[PBEsol + Landauer transport] a fault with a vector of about [0.6 -0.7 0.5], which began as the Ir-rich antiphase boundary on (2 1 0) with displacement vector 1/2[1 -1 1] in CsCl-type IrAl (remark: the same calculation in r2SCAN missed its lab check on pure metals' clean boundaries; it slid to another displacement vector as it relaxed): resistance-area product = 4.31 fΩ m², mean probability of electron backscattering at the interface = 58.7 %, area-normalized Landauer conductance = 0.1361 ×10¹⁵ S/m²
[r²SCAN + Landauer transport] Σ3 (112) twin boundary in B20 CoSi (remark: this method missed its lab check on pure metals' clean boundaries; sensitive to the cell, as the crystal has few channels): resistance-area product = 38.3 fΩ m², mean probability of electron backscattering at the interface = 71.8 %, area-normalized Landauer conductance = 0.01875 ×10¹⁵ S/m²
[PBEsol + Landauer transport] asymmetric 61.9° grain boundary (1 -5 5)/(-7 -1 1) (Σ17) in bcc W (remark: the same calculation in r2SCAN missed its lab check; a lower structure may exist): resistance-area product = 1.46 fΩ m², mean reflection coefficient for electrons arriving from the (1 -5 5) grain = 55.9 %, mean reflection coefficient for electrons arriving from the (-7 -1 1) grain = 58.7 %, area-normalized Landauer conductance = 0.3937 ×10¹⁵ S/m²
[r²SCAN + Landauer transport] Σ83 (735)[11-2] symmetric tilt grain boundary in fcc Rh (remark: this method missed its lab check): resistance-area product = 0.470 fΩ m², mean probability of electron backscattering at the interface = 51.8 %, area-normalized Landauer conductance = 1.101 ×10¹⁵ S/m²
[PBEsol + Landauer transport] the Σ11 (110) twist grain boundary in bcc Mo (remark: the same calculation in r2SCAN missed its lab check): resistance-area product = 0.976 fΩ m², mean probability of electron backscattering at the interface = 53.9 %, area-normalized Landauer conductance = 0.5522 ×10¹⁵ S/m²
[LAK + Landauer transport] Σ5 (310)[001] symmetric tilt grain boundary in CsCl-type RhAl (remark: the same calculation in r2SCAN missed its lab check on pure metals' clean boundaries): resistance-area product = 2.26 fΩ m², mean probability of electron backscattering at the interface = 49.7 %, area-normalized Landauer conductance = 0.2196 ×10¹⁵ S/m²
[PBEsol + Landauer transport] Σ57 (871)[-111] symmetric tilt grain boundary in fcc Al (remark: the same calculation in r2SCAN missed its lab check; may depend on the cell's size): resistance-area product = 0.219 fΩ m², mean probability of electron backscattering at the interface = 24.1 %, area-normalized Landauer conductance = 1.102 ×10¹⁵ S/m²
[PBEsol + Landauer transport] the asymmetric 43.1° grain boundary (3 -15 5)/(13 -9 3) (Σ37) in CsCl-type NiAl (remark: the same calculation in r2SCAN missed its lab check on pure metals' clean boundaries; may not be converged): resistance-area product = 0.912 fΩ m², mean reflection coefficient for electrons arriving from the (3 -15 5) grain = 47.6 %, mean reflection coefficient for electrons arriving from the (13 -9 3) grain = 49.2 %, area-normalized Landauer conductance = 0.5307 ×10¹⁵ S/m²
[PBEsol + Landauer transport] 61° asymmetrical (-5 5 -2)//(-1 1 1) grain boundary of CuAl2 (θ phase) (remark: the same calculation in r2SCAN missed its lab check on pure metals' clean boundaries): resistance-area product = 0.435 fΩ m², mean reflection coefficient for electrons arriving from the (-5 5 -2) grain = 28.6 %, mean reflection coefficient for electrons arriving from the (-1 1 1) grain = 31.4 %, area-normalized Landauer conductance = 0.6904 ×10¹⁵ S/m²
[LAK + Landauer transport] (11-22)[1-100] symmetric tilt GB in hcp Ru (remark: the same calculation in r2SCAN missed its lab check): resistance-area product = 0.393 fΩ m², mean probability of electron backscattering at the interface = 39.8 %, area-normalized Landauer conductance = 1.013 ×10¹⁵ S/m²
[LDA + Landauer transport] CsCl-structured RuAl(110) on both sides of 28.6 O atoms per square nanometre, stack order bottom → top, close-packed rows ∥ (remark: the same calculation in r2SCAN missed its lab check on sharp joins of pure metals; an idealized interface; tunneling, so only an order of magnitude; its magnetic state is unsure; a lower structure may exist): resistance-area product = 178 fΩ m², mean probability of electron backscattering at the interface = 99.6 %, area-normalized Landauer conductance = 0.005591 ×10¹⁵ S/m²
[r²SCAN + Landauer transport] asymmetric 48.2° grain boundary (5 -7 1)/(-1 -1 1) (Σ15) in L12 Al3Sc (remark: this method missed its lab check on pure metals' clean boundaries): resistance-area product = 1.98 fΩ m², mean reflection coefficient for electrons arriving from the (5 -7 1) grain = 53.4 %, mean reflection coefficient for electrons arriving from the (-1 -1 1) grain = 51.4 %, area-normalized Landauer conductance = 0.2644 ×10¹⁵ S/m²
[r²SCAN + Landauer transport] asymmetric 46.4° grain boundary (12 -11 5)/(16 -3 -5) (Σ29) in fcc Ir (remark: this method missed its lab check): resistance-area product = 0.602 fΩ m², mean reflection coefficient for electrons arriving from the (12 -11 5) grain = 53.9 %, mean reflection coefficient for electrons arriving from the (16 -3 -5) grain = 55.6 %, area-normalized Landauer conductance = 0.9090 ×10¹⁵ S/m²